Computed values

## Ca2ScGaO (space group P4/mmm, no. 123)
r2SCAN meta-GGA results
electronic density of states at the Fermi level N(EF): 0.15 per eV per atom

## Ag2CoSn3Se8 (space group R-3m, no. 166)
r2SCAN meta-GGA results
electronic density of states at the Fermi level N(EF): 0.20 per eV per atom

## YCo2Al5 (space group Immm, no. 71)
r2SCAN meta-GGA results
electronic density of states at the Fermi level N(EF): 0.54 per eV per atom

## PdCd2In (space group P63/mmc)
r2SCAN meta-GGA results
electronic density of states at the Fermi level N(EF): 0.25 per eV per atom

## Ba2Pd2Sn (space group Immm)
r2SCAN meta-GGA results
electronic density of states at the Fermi level N(EF): 0.55 per eV per atom

## CoSb2 (space group Pnnm)
r2SCAN meta-GGA results
electronic density of states at the Fermi level N(EF): 0.28 per eV per atom

## NbRhZn (space group Imm2, no. 44)
r2SCAN meta-GGA results
electronic density of states at the Fermi level N(EF): 0.52 per eV per atom

## CaMg3Pt2 (space group C2/m, no. 12)
r2SCAN meta-GGA results
electronic density of states at the Fermi level N(EF): 0.36 per eV per atom